Computed values

Q: What does r2SCAN meta-GGA give for Nb2BiS6 (C2/m) (-0.5% (001) biaxial strain)?
A: The density of states N(E) averaged over approximately EF ± 0.2 eV is 0.143 states/eV per atom, the energy relative to the unstrained structure is 0.548 meV/atom and the mean in-plane stress σ∥ (positive = tensile) is -0.690 GPa.

Task: estimate the LDA+U result for PbFeC2O6 (R-3m).
Answer: net magnetic moment μ 0.40 μ_B/atom

Q: What does r2SCAN meta-GGA give for BaCoC2O6 (R-3m) (ferromagnetic (10-10) planes stacked antiferromagnetically)?
A: The net magnetic moment μ is 0.00 μ_B/atom.

Task: estimate the r2SCAN meta-GGA result for NpPd2Si2 (I4/mmm) (+1.2% (110) biaxial strain) (remark: not the ground state).
Answer: atomic volume 17.5 Å³ per atom

Task: estimate the r2SCAN meta-GGA result for ordered Ta0.5Nb0.5Pd3 (P2_1/m) (at a pressure of 2 GPa).
Answer: a-axis lattice constant 4.852 Å, b-axis length 4.558 Å, c 10.98 Å, calculated density 12.48 g cm⁻³, avg. NN distance rNN 2.741 Å and minimum first-shell coordination distance d_min of Ta 2.736 Å

Q: What does HSE06 hybrid DFT give for Ba2TlNbO6 (Fm-3m)?
A: The computed Eg is 3.82 eV.

Q: What does rVV10 give for C25H20BrNO3 (P1) (at a pressure of 1.5 GPa) (remark: without LO-TO splitting)?
A: The ω_max(Γ) is 3190 1/cm.

Task: estimate the r²SCAN0 result for ordered Cd0.75Zn0.25S0.75Te0.25 (P3m1) (at a pressure of 1 GPa).
Answer: computed Eg^dir 1.565 eV

Task: estimate the r2SCAN meta-GGA result for La3BiSe2 (P-3m1) (at 1.5 GPa).
Answer: computed Eg 0.00 eV

Task: estimate the AM05 result for MgGa6Al (P4/mmm) (at 5 GPa).
Answer: density of states N(E) averaged over approximately EF ± 0.2 eV 0.355 states/eV per atom

Task: estimate the r2SCAN meta-GGA result for Pd5ZnBi (P4/mmm) (+1% biaxial strain in the (001) plane) (remark: doubtful).
Answer: density of states N(E) averaged over approximately EF ± 0.2 eV 0.549 states/eV per atom

Task: estimate the WC result for ordered Ga0.4Al0.6P0.2As0.8 (Imm2).
Answer: atomic volume 22.8 Å³ per atom

Q: What does DFT-LDA give for Mg6BiSbN (F-43m) (+3% equibiaxial strain in (001), other strain components zero)?
A: The density of states N(E) averaged over approximately EF ± 0.2 eV is 0.358 states/eV per atom.

Q: What does r2SCAN meta-GGA give for Sr6TaO8 (Fm-3m)?
A: The E_form is -3.02 eV per atom.

Q: What does DFT (PBEsol) give for AgAu (Pmma)?
A: The spectral reflectance at 589 nm is 75.26 %, the optical constant k at λ = 589 nm is 3.166 and the optical constant k at λ = 193 nm is 1.218.

Task: estimate the optB88-vdW result for CdGa2O4 spinel (at a pressure of 4 GPa).
Answer: me* 0.21 mₑ

Q: What does SevenNet-l3i5 (machine-learned potential) give for Sn2Pb2GeSTe4 (Imm2) (+1% (001) biaxial strain)?
A: The atomic volume is 32.6 Å³ per atom.

Q: What does HSE06+BSE give for C5H10N2Se2 (C2/c)?
A: The binding energy of the first direct exciton is 1.503 eV.

Task: estimate the AM05+U result for half-Heusler ScNiSb.
Answer: atomic volume 17.8 Å³ per atom

Q: What does DFT (PBEsol) give for Ba6Ni5O15 (R32) (+1% (10-10) biaxial strain)?
A: The net magnetic moment μ is 0.08 μ_B/atom.

Q: What does DFT (PBEsol) give for ordered Sb0.5P0.5As2Al2 (R3m)?
A: The computed Eg is 0.00 eV.

Q: What does DFT (PBEsol) give for La4AsPTe2 (Pmm2) (-3% equibiaxial strain in (001), other strain components zero)?
A: The density of states N(E) averaged over approximately EF ± 0.2 eV is 0.330 states/eV per atom, the energy relative to the unstrained structure is 28.68 meV/atom and the mean in-plane stress σ∥ (positive = tensile) is -5.488 GPa.

Task: estimate the DFT-LDA result for TiRh4Al5 (P4/mmm).
Answer: density of states N(E) averaged over approximately EF ± 0.2 eV 0.330 states/eV per atom

Task: estimate the HSE06+D3 result for Hf2PtSe3Te3 (Cm) ([100] axis strained uniaxially by +0.8%).
Answer: computed Eg^dir 0.887 eV, energy relative to the unstrained structure 0.043 meV/atom and axial stress under uniaxial loading (tensile positive) 0.127 GPa